CrBrI$_2$ [Amm2] was studied in PBEsol+DMFT (remark: not the ground state), where its largest lasting magnetic moment of any d shell in the paramagnetic regime equals 3.263 Bohr magnetons and its max. instantaneous d moment equals 3.451 Bohr magnetons.
RuWO$_5$ [Amm2] (biaxial ε$_∥$ = -0.75%, (100) plane) was studied in PBEsol+DMFT, where its largest lasting magnetic moment of any d shell in the paramagnetic regime equals 0.203 Bohr magnetons, its max. instantaneous d moment equals 1.545 Bohr magnetons and its QP mass enhancement equals 1.206.